- CSi7 in Amm2, neutral Si vacancy (site 5 of 5), 32-atom cell: GFN1-xTB (tight binding) DOS within ~0.4 eV of E_F 0.246 states/eV per atom
- GeWO₅ in Pmma: PBE atomic volume 12.7 Å³ per atom
- ZrPt₃Si₄ in Pm, neutral vacant Pt site (site 1 of 3), 32 atoms per supercell, pure elements as reference: LDA (remark: doubtful: it includes the strain energy of another functional's geometry) E_form 1.70 eV
- GeP, two-dimensional crystal: HSE06+D3(BJ) IP 6.01 eV
- LiInTe₂ (11-20) in P3m1, thickness t = 9.0 Å: PBEsol conduction band minimum below the vacuum level 4.47 eV
- Ga2AlP2As in Cm: LDA (remark: doubtful) conduction-band effective mass 0.37 m_0
- Al₂PAs in R3m, neutral As antisite on the P site, biaxially strained by +1.2% in the (0001) plane ({111} in cubic notation), cell of 52 atoms, elemental reference states: SevenNet-0 (machine-learned potential) E_form 0.30 eV
- GaAl₂As₂P (010) in Cm, thickness t = 6.0 Å: HSE06@PBE computed electronic band gap 1.03 eV
- Si₂GeO₆ in C2, neutral Si self-interstitial, supercell size: 36 atoms: HSE06@PBE (remark: doubtful) computed widest gap in the density of states around E_F 2.958 eV
- CuAu-ordered InGaSb₂ in P-4m2: PET-MAD-S 1.6 (machine-learned potential) atomic volume 31.9 Å³ per atom
- Hf₆W₆BiSb₃ in R3: AM05 (remark: doubtful: it includes the strain energy of another functional's geometry) E_mix (ref. Hf₃W₃Sb₂ and Hf₃W₃Bi₂, both R32) 0.179 meV/atom
- CrFeSb₂ (10-10) in P-3m1, thickness t = 13.6 Å: PBEsol net spin moment 0.90 Bohr magnetons per atom
- Hf3TaNb2N6 in P3m1: r2SCAN+D3(BJ)-ATM enthalpy of formation -1.59 eV per atom
- VAlBi (0001) in P3₁12, thickness t = 4.8 Å: vdW-DF-cx net spin moment 0.04 Bohr magnetons per atom
- HfZrSe₆ in Pm, two-dimensional crystal, 1L: PBE (remark: doubtful) IP 5.31 eV
- MgCdSn₂Si₄O₁₂ in C2: PBEsol (remark: doubtful) m_h* (harmonic average over directions) 1.397 m_0
- CuInSe₂ (11-20) in P3m1, thickness t = 4.1 Å: PBE conduction band minimum below the vacuum level 3.96 eV [measured: CuInSe2 (chalcopyrite, I-42d): electron affinity = 4.58 eV (300 K)]
- CoCuAl (110) in F-43m, thickness t = 7.7 Å: PBEsol mean NN distance 2.354 Å, film thickness (nucleus to nucleus) 5.697 Å, shortest interatomic distance d_min 2.302 Å
- HfTiSi₂C₄ in P3m1, substitutional Ga impurity at the Si site (site 1 of 2), 1/8 substitution: PBEsol computed widest gap in the density of states around E_F 0.893 eV, computed energy separation between the highest filled and lowest empty states 0.000 eV
- ZnInAlO₄ in R3m, neutral vacant Zn site, supercell size: 49 atoms: PBE net spin magnetic moment per cell 2 μB, maximum atom-resolved spin moment 0.271 μB
- LaBiAl₂O₆ in R3: r2SCAN (remark: doubtful: it includes the strain energy of another functional's geometry) E_mix (ref. BiAlO₃ and LaAlO₃, both R3c) 5.994 meV/atom
- 4H-ZnS (10-10), thickness t = 16.7 Å: HSE06@PBE computed electronic band gap 2.96 eV [measured: bulk ZnS (4H, P63mc): band gap = 3.85 eV]
- YF₃ (10-10) in P-3m1, thickness t = 17.0 Å: AM05 (remark: doubtful) conduction band minimum below the vacuum level 3.29 eV
- WMoS₂Se₂ in P3m1, neutral Se antisite on the Mo site, -1.5% biaxial (0001) strain, 24-atom supercell, elemental reference states: PBE (remark: doubtful: it includes the strain energy of another functional's geometry) E_form 6.25 eV
- InGaAsSb in R3m: LDA computed electronic band gap 0.00 eV
- WCu (100) in P4/nmm, thickness t = 6.4 Å: PBEsol mean NN distance 2.458 Å, film thickness (nucleus to nucleus) 4.628 Å, shortest interatomic distance d_min 2.435 Å
- AgBiPCl in R3m, two-dimensional crystal, 2L: PBEsol+D3 cleavage energy E_cl 1.39 J/m^2
- ε-FeSi (001) in P2₁3, thickness t = 6.7 Å: PET-OMat-S (machine-learned potential) surface energy γ 2.20 J/m^2
- NiAl₂ (001) in Immm, thickness t = 16.0 Å: LDA surface energy γ 1.83 J/m^2
- Co₆Cu in R-3m: EAM (force field) B_0 165 GPa
- NiTe₂ in Pa-3, neutral Ni antisite on the Te site, in the tellurium-rich limit, using a cell of 24 atoms: LDA (remark: doubtful: it includes the strain energy of another functional's geometry) E_form 2.96 eV
- Cd₂Zn₈Te₅SSe₄ in Pm: r2SCAN (remark: doubtful: it includes the strain energy of another functional's geometry) E_mix (ref. CdZn₄S₃Se₂ and CdZn₄Te₃Se₂, both Cm) -1.229 meV/atom